DFT results

formula  symmetry  theory  result
trigonal KSrTlCl6  P312  MACE-MPA-0 (machine-learned potential)  min. optical phonon freq. at Γ (imag. as negative) 40.67 cm⁻¹
rhombohedral ZnAl2SiO6  R3  DFT (r2SCAN)  min. optical phonon freq. at Γ (imag. as negative) 141.1 cm⁻¹; mean electronic dielectric constant ε∞ 3.315; long-wavelength refractive index n∞ averaged over polarisation directions 1.821; double refraction (ne − no) -0.012